Calculated properties

An In_{Hf}-Ta_{Hf} pair in m-hafnia (charge +1, spin 1/2, about C1 symmetry, nucleus: O with 3 Hf at 2.04 to 2.19 Å, 2.7 Å from the atom with the most spin) was studied in DFT-HSE06 (remark: the sign means little, as η is near 1), where its quadrupole coupling eQVzz/h of ¹⁷O equals -1.59 MHz and its field-gradient asymmetry η equals 0.93.

Within PBEsol on HSE06 geometries, a Cl_{O}-Y_{Al} pair in corundum (aluminum oxide) (charge 0, spin 1/2, about C1 symmetry, nucleus: O with 3 Al at 1.80 to 1.91 Å and 1 Y at 2.16 Å, 2.16 Å from the atom with the most spin) (remark: this charge is never the stable one; the sign means little, as η is near 1) is found to have a quadrupole coupling eQVzz/h of ¹⁷O of -2.56 MHz.